formula & system & theory & average distance between the defect Mg atom and 4 neighboring C atoms [angstrom] & total spin magnetic moment [μB] \\
\hline
4H-SiC & defect pair of a vanadium substitutional on Si and a Mg substitutional on Si, 4H polytype, -2 charge state, C1 symmetry & r2SCAN & 2.086 & 1 \\